Calculated properties

Crystal & Space group & Method & Result \\
\hline
Heusler Co2MnSn & - & r²SCAN & ε_2 at 0.5 eV excluding the intraband (Drude) term 7.4; ε_2 at 0.75 eV excluding the intraband (Drude) term 6.6; ε_2 at 1 eV excluding the intraband (Drude) term 7.7; ε_2 at 1.25 eV excluding the intraband (Drude) term 7.7; ε_2 at 1.5 eV excluding the intraband (Drude) term 6.9; ε_2 at 2 eV excluding the intraband (Drude) term 13 \\
La2Au7Al12 & P-3 & r²SCAN & ε_2 at 3 eV excluding the intraband (Drude) term 15; ε_2 at 5 eV excluding the intraband (Drude) term 5.8 \\
BaPt5Ga3 & Cmcm & r²SCAN & ε_2 at 0.5 eV excluding the intraband (Drude) term 70; ε_2 at 0.75 eV excluding the intraband (Drude) term 57; ε_2 at 1 eV excluding the intraband (Drude) term 45; ε_2 at 1.25 eV excluding the intraband (Drude) term 27; ε_2 at 1.5 eV excluding the intraband (Drude) term 21; ε_2 at 2 eV excluding the intraband (Drude) term 18 \\
Y3Pd2Zn9 & Immm & r²SCAN & ε_2 at 0.5 eV excluding the intraband (Drude) term 97; ε_2 at 0.75 eV excluding the intraband (Drude) term 62; ε_2 at 1 eV excluding the intraband (Drude) term 48; ε_2 at 1.25 eV excluding the intraband (Drude) term 37; ε_2 at 1.5 eV excluding the intraband (Drude) term 27; ε_2 at 2 eV excluding the intraband (Drude) term 15 \\
Ta2NbS6 & C2/m & r2SCAN+rVV10 & ε_2 at 3 eV excluding the intraband (Drude) term 2.8; ε_2 at 5 eV excluding the intraband (Drude) term 7.6 \\
EuCd2P2 & P-3m1 & r²SCAN & ε_2 at 0.5 eV excluding the intraband (Drude) term 11; ε_2 at 0.75 eV excluding the intraband (Drude) term 7.5; ε_2 at 1 eV excluding the intraband (Drude) term 6.1; ε_2 at 1.25 eV excluding the intraband (Drude) term 3.6; ε_2 at 1.5 eV excluding the intraband (Drude) term 2.9; ε_2 at 2 eV excluding the intraband (Drude) term 3.9 \\
MnFeCo2 & P4/mmm & r²SCAN & ε_2 at 3 eV excluding the intraband (Drude) term 22; ε_2 at 5 eV excluding the intraband (Drude) term 6.7 \\
ZnAlCr4S8 & F-43m & r²SCAN & ε_2 at 3 eV excluding the intraband (Drude) term 4.7; ε_2 at 5 eV excluding the intraband (Drude) term 8.2 \\
Zr3Pt2In3 & P-62m & r²SCAN & ε_2 at 3 eV excluding the intraband (Drude) term 14; ε_2 at 5 eV excluding the intraband (Drude) term 10 \\
MgPd2Cu & Fm-3m & r²SCAN & ε_2 at 0.5 eV excluding the intraband (Drude) term 15; ε_2 at 0.75 eV excluding the intraband (Drude) term 32; ε_2 at 1 eV excluding the intraband (Drude) term 31; ε_2 at 1.25 eV excluding the intraband (Drude) term 28; ε_2 at 1.5 eV excluding the intraband (Drude) term 29; ε_2 at 2 eV excluding the intraband (Drude) term 14 \\
HfIr & P21/m & r²SCAN & ε_2 at 3 eV excluding the intraband (Drude) term 17; ε_2 at 5 eV excluding the intraband (Drude) term 16 \\
CaPd5In2 & Immm & r²SCAN & ε_2 at 3 eV excluding the intraband (Drude) term 8.9; ε_2 at 5 eV excluding the intraband (Drude) term 4.6 \\